{"compound": "reaction Ru(C6H6)(chd)(g) + 12 NH3(g) → Ru(s) + 12 HCN(g) + 19 H2(g)", "system": "chd: 1,3-cyclohexadiene", "method": "r2SCAN+rVV10//rev-vdW-DF2", "remark": "this method missed its lab check, putting depositions too far uphill", "ΔE_el for the reaction [eV]": 27.60, "free energy of reaction, ΔG_r, at 200 °C and a partial pressure of 1 bar for each gas [eV]": 11.51, "free energy of reaction, ΔG_r, at 300 °C and a partial pressure of 1 bar for each gas [eV]": 9.07, "free energy of reaction, ΔG_r, at 400 °C and a partial pressure of 1 bar for each gas [eV]": 6.58}
{"compound": "reaction Mo((CH3)3CN)2(N(CH3)2)2(g) + 5 chd(g) → Mo(s) + 5 cyclo[CH2CH2CH2CH2CHCH](g) + 2 CH3C(CH2)CH3(g) + 4 HCN(g)", "system": "chd: 1,3-cyclohexadiene", "method": "optB88-vdW//rev-vdW-DF2", "remark": "this method missed its lab check, putting depositions too far uphill", "ΔE_el for the reaction [eV]": 2.35, "free energy of reaction, ΔG_r, at 200 °C and a partial pressure of 1 bar for each gas [eV]": -1.49, "free energy of reaction, ΔG_r, at 300 °C and a partial pressure of 1 bar for each gas [eV]": -2.23, "free energy of reaction, ΔG_r, at 400 °C and a partial pressure of 1 bar for each gas [eV]": -2.95}
{"compound": "the reaction Rh(acac)3(g) + 9 Zn(C2H5)2(g) → Rh(s) + 9 Zn(g) + 45/2 C2H4(g) + 6 CO(g) + 21/2 H2(g)", "system": "acac: acetylacetonate", "method": "rev-vdW-DF2", "remark": "this method missed its lab check, putting depositions too far uphill", "ΔE_el for the reaction [eV]": 28.98, "free energy of reaction, ΔG_r, at 200 °C and a partial pressure of 1 bar for each gas [eV]": 1.02, "free energy of reaction, ΔG_r, at 300 °C and a partial pressure of 1 bar for each gas [eV]": -4.04, "free energy of reaction, ΔG_r, at 400 °C and a partial pressure of 1 bar for each gas [eV]": -9.07}
{"compound": "the reaction Ir(CH2CHCHCH2)Cp(g) + 5/8 CH3OH(g) → Ir(s) + 9/4 CH2CHCHCH2(g) + 5/8 CO(g)", "method": "rev-vdW-DF2", "remark": "this method missed its lab check, putting depositions too far uphill", "ΔE_el for the reaction [eV]": 0.31, "free energy of reaction, ΔG_r, at 200 °C and a partial pressure of 1 bar for each gas [eV]": -0.97, "free energy of reaction, ΔG_r, at 300 °C and a partial pressure of 1 bar for each gas [eV]": -1.22, "free energy of reaction, ΔG_r, at 400 °C and a partial pressure of 1 bar for each gas [eV]": -1.46}
{"compound": "reaction Ni(Me-amd)2(g) + 2/3 Si3H8(g) → NiSi2(s) + HMe-amd(g) + CH3NCCH2(g) + CH2NH(g) + 8/3 H2(g)", "system": "HMe-amd: N,N'-dimethylacetamidine, Me-amd: N,N'-dimethylacetamidinate", "method": "rev-vdW-DF2", "remark": "this method missed its lab check, putting depositions too far uphill", "ΔE_el for the reaction [eV]": 0.08, "free energy of reaction, ΔG_r, at 200 °C and a partial pressure of 1 bar for each gas [eV]": -2.62, "free energy of reaction, ΔG_r, at 300 °C and a partial pressure of 1 bar for each gas [eV]": -3.12, "free energy of reaction, ΔG_r, at 400 °C and a partial pressure of 1 bar for each gas [eV]": -3.63}